Computed values

compound & space group & case & functional & remark & defect formation enthalpy ΔHf [eV] \\
\hline
Sb2AsS2 & C2/m & neutral As vacancy, 30-atom cell, from the pure elements & MACE-MPA-0 (machine-learned potential) & - & 0.94 \\
GaZnAlO4 (gallium zinc aluminum oxide) & No. 160 & Ga_Al (q = 0), 28-atom supercell, referenced to the pure elements & GGA-PBEsol & - & 2.49 \\
Sr2ZrTiO6 & I4/m & neutral Zr-on-Sr antisite, 40-atom cell, from the pure elements & GGA-PBEsol & doubtful & 2.39 \\
WMoSe2Te2 & P3m1 & neutral Mo vacancy, 24-atom cell, from the pure elements & r²SCAN+rVV10 & doubtful: it includes the strain energy of another functional's geometry & 3.99 \\
AuCrS2 (gold chromium sulfide) & No. 166 & Cr_Au (q = 0), 32-atom supercell, referenced to the pure elements & GGA-PBEsol & - & 0.82 \\
Al2InGa3N3P3 & No. 157 & Ga_Al (q = 0), 36-atom supercell, referenced to the pure elements & PET-OMat-S (machine-learned potential) & - & 1.31 \\
A15 Nb3Os & - & V_Os (q = 0), 32-atom supercell, Nb-rich conditions & SevenNet-0 (machine-learned potential) & - & 2.47 \\
MoW2N3 (molybdenum tungsten nitride) & No. 155 & V_Mo (q = 0), 24-atom supercell, referenced to the pure elements & r²SCAN & - & -2.02 \\
NaLaOSe & No. 160 & Cu_i (q = 0), 28-atom supercell, referenced to the pure elements & SevenNet-0 (machine-learned potential) & - & 1.06 \\
hexagonal close-packed Re & - & V_Re (q = 0), 36-atom supercell, referenced to the pure elements & CHGNet 0.3.0 (machine-learned potential) & - & 1.15 \\
HfTi5N6 & C2/m & neutral H interstitial, 24-atom cell, from the pure elements & GGA-PBEsol & - & 1.96 \\
KMgAs (potassium magnesium arsenide) & No. 59 & V_Mg (q = 0), (100) biaxial strain ε = -3% (indexed on the ordered crystal's axes), 24 atoms per cell, elemental reference states & GGA-PBE & - & 2.97 \\